| formula | space group | case | method | remark | result |
|---|---|---|---|---|---|
| CaGeF6 | R-3 | - | r2SCAN meta-GGA | - | theoretical band gap 7.48 eV |
| BaBe13 | Fm-3c | - | r2SCAN meta-GGA | - | ρ_calc 2.82 g/cm^3; E_coh 3.64 eV/atom; DOS at the Fermi level 0.11 per eV per atom |
| ScSeS | P21/c | - | r2SCAN meta-GGA | - | average volume per atom 19.1 Å³/atom |
| BeGa2SnAs4 | I-42m | - | r2SCAN meta-GGA | - | bulk modulus B 70 GPa |
| GeTa2O6 | C2/c | - | DFT (PBEsol) | - | theoretical minimum direct energy gap 2.53 eV |
| Cd10P2O4S9F4 | P1 | - | r2SCAN+rVV10 | - | magnetic moment per atom 0.00 μB/atom |
| YCu7O12 | Im-3 | (100) surface plane | r2SCAN meta-GGA | - | valence band maximum below the vacuum level 6.51 eV |
| Li2Te7 | P-3m1 | - | r2SCAN+D4 | - | area-normalized exfoliation energy 20.5 meV/Å²; exfoliation energy excluding the vdW contribution 8.3 meV/Å² |
| Dy5Tc(BO3)6 | P-1 | - | r2SCAN meta-GGA | - | ρ_calc 6.13 g/cm^3 |
| Ba3GeO | Pnma | (120) surface plane | r2SCAN meta-GGA | perhaps lowered by a distortion | surface energy per unit area 0.55 J m-2 |
| TiNi15Cu14H16 | P1 | (001) surface | r2SCAN meta-GGA | on the TiNi4H5 side of (001), next to Ni and Ti | r2SCAN energy of H2 fragments coadsorbed on neighboring sites -0.02 eV |
| As2S3 | Ia-3 | - | r2SCAN+rVV10 | - | minimum energy separation to the next conduction band for states near the CBM 0.00 eV; minimum directional electron effective mass 0.87 m_e; m*e along the heaviest axis 0.87 m_e; absolute CBM offset between spin channels 0.00 eV; interband spacing to the next-higher band at the electron band edge 0.00 eV; minimum energy spacing between the highest and second-highest valence bands near the band edge 0.00 eV |
| Sr24MoSi7O7N | P1 | - | r2SCAN+rVV10 | - | largest atomic magnetic moment 4.00 μ_B; magnetization 0.00 T; ferromagnetic stabilization energy relative to the lowest competing magnetic order -72 meV per magnetic atom |
| hexagonal InGaO3 | P63/mmc | - | G0W0 from r2SCAN (with r2SCAN's spin-orbit coupling added) | - | theoretical Eg,dir − Eg (G0W0+SOC) 0.29 eV |
| ordered Na0.5Li0.5SnN | Pmn21 | - | r2SCAN+rVV10 | - | formation energy -0.26 eV/atom |
| KTl3F4 | P4/nmm | - | DD-RSH-CAM with spin-orbit coupling | - | theoretical lowest direct band-to-band transition energy minus band gap in DD-RSH-CAM 0.17 eV |
| Ba3MgGe2O8 | P-3 | - | HSE06 hybrid DFT | - | theoretical minimum direct energy gap 5.79 eV; theoretical fundamental gap including spin–orbit effects 5.73 eV |
| Rb2MgBr4 | I4/mmm | - | TDDFT on the F centre (PBE0, in an embedded cluster) | - | mean F-band absorption energy E_abs from time-dependent DFT 2.42 eV; F-centre excitation energy (lowest band component, TD-DFT) 2.06 eV; F-centre absorption band splitting by time-dependent density functional theory 0.53 eV |
| Ba6Mo5O20(AsO4) | P-1 | - | r2SCAN meta-GGA | - | ρ_calc 4.88 g/cm^3; decomposition energy ΔEd (compound minus competing phases) 36 meV/atom; E_coh 5.71 eV/atom |
| Pr3SbSe3 | I4132 | - | r2SCAN+rVV10 | - | G 25 GPa; Young's modulus 63 GPa |
| LuInS2 | R-3m | - | r2SCAN+rVV10 | - | ρ_calc 6.09 g/cm^3; decomposition energy ΔEd (compound minus competing phases) 51 meV/atom; E_coh 4.93 eV/atom |
| Cs4CoFe4AlGe6O24 | P-1 | - | r2SCAN+U | - | theoretical band gap 0.96 eV |
| Y3AuO6 | Cmmm | (021) surface plane | DFT (PBEsol) | - | surface energy per unit area 0.98 J m-2 |
| ZnRhO3 | R-3 | - | r2SCAN meta-GGA | - | theoretical band gap 0.00 eV |
| SnTa2O6 | C2/c | - | the RPA on formation and cohesion (on r2SCAN's orbitals) | - | RPA atomization energy per atom 6.49 eV/atom |
| LaC9 | P-62m | - | r2SCAN+rVV10 | - | magnetic moment per atom 0.00 μB/atom |
| Cu3TaTeS3 | R3m | - | HSE06 hybrid DFT | - | magnetic moment per atom 0.00 μB/atom |
| K2VTe3O12 | R-3m | - | r2SCAN+rVV10 | - | DOS effective mass of electrons mde 1.58 m_e; density of states effective mass of holes mdh 10.64 m_e; minimum energy separation to the next conduction band for states near the CBM 0.39 eV; minimum directional electron effective mass 0.97 m_e; m*e along the heaviest axis 1.34 m_e; absolute CBM offset between spin channels 0.13 eV |
| Ir2Mo3O12 | Ia-3d | - | r2SCAN+U | - | average volume per atom 15.5 Å³/atom |
| RhTiVO6 | P-421m | - | r2SCAN meta-GGA | - | magnetic moment per atom 0.00 μB/atom |
| zinc pyroarsenate | P21/c | - | r2SCAN meta-GGA | - | formation energy -1.48 eV/atom |
| CeMg16Si7O32 | P-43m | - | r2SCAN0 | - | formation energy -3.08 eV/atom |